With DFT-LDA, we obtain for AlB2-type NbB₂ a volume of 9 Å³ per atom.